{"compound": "orthorhombic iron cobalt boride Fe3Co5B4", "space_group": "Amm2", "system": "+1% uniaxial strain along [010]", "method": "PBE", "volume [Å3/atom]": 8.8}
{"compound": "Ga2PAs", "space_group": "C2", "method": "PBE", "lowest q = 0 optical phonon frequency ν_opt (minus sign if imaginary) [cm-1]": 76.82}
{"compound": "orthorhombic As2Ga2InP", "space_group": "Imm2", "method": "PET-OMAD-S+D3(BJ) (machine-learned potential)", "volume [Å3/atom]": 22.9}
{"compound": "tetragonal calcium iron molybdenum antimonide Ca2FeMoSb4", "space_group": "P-4m2", "system": "at 6 GPa", "method": "PBE", "N(E) within ~0.2 eV of EF [states/eV per atom]": 0.508, "spin polarization near EF [%]": -9.31, "maximum site-projected spin moment [μB]": 2.291}